First-principles data

According to HSE06, WTiB₂ (space group Pmc2₁) has a DOS within ~0.2 eV of E_F of 0.138 states/eV per atom. According to HSE06, a (110) film of ZrTiPd2 (about 13 Å thick (on the ordered crystal's own axes), with Ni for the outermost Pd) has a computed bandgap of 0.0 eV. At the r²SCAN level, the Ti_{Al}⁰ defect (next to 8 Al and 4 Mo) in Al₅MoTi₂ (space group P4/mmm) (32-atom cell) shows a DOS within ~0.4 eV of E_F of 0.613 states/eV per atom. At the GGA-PBEsol level, Ga₂Se₂Te (space group I4₁md) shows a G_VRH of 16.13 GPa, a modulus of elasticity (Hill average) of 39.37 GPa, a C11 of 53.36 GPa, a C12 of 12.93 GPa, a C13 of 10.34 GPa and a C33 of 39.89 GPa. At the r2SCAN+rVV10 level, the Zn_{Zr} defect in ZrCo₂Si₂ (space group I4/mmm) (1 in 5) shows a substitution energy of 4.0 eV. According to M06-SX, Zn₆Ag₅La₃ (space group C2/m) has a DOS within ~0.4 eV of E_F of 0.409 states/eV per atom. According to HISS, Rb2SrSn2Se4 (space group C2/m) has a computed smallest direct gap of 1.386 eV. At the GGA-PBEsol level, a neutral Te vacancy (site 3 of 3) in Cd8S5Te3 (space group Cm) (32-atom cell, from the pure elements) shows an E_form of 1.9 eV. According to r2SCAN+rVV10, the Pb_{Li} defect in hexagonal MnLiBO₃ (1 in 6) (remark: not the ground state) has a substitution energy of 5.4 eV. At the HISS level, a (110)-oriented slab of Rb₂TeO₂F₄ (about 10 Å thick ({10-10} on the underlying hexagonal axes), with Tl for the outermost Rb) shows a computed bandgap of 5.2 eV. At the HSE06 level, B substituting for Cu in BaCu2O2 (space group I41/amd) (1 in 12) shows a computed largest energy gap near the Fermi level of 1.760 eV and a computed energy of the lowest unoccupied state relative to the highest occupied state of 1.760 eV. At the MS0 level, SnCe₆Mg (space group P4/mmm) (remark: doubtful) shows an atomic volume of 28 Å3/atom.